At the r²SCAN+rVV10 level, the (001) surface of SiGe (space group C2/c) (9.6 Å film, hydrogen-capped) shows an electron affinity of 3.83 eV.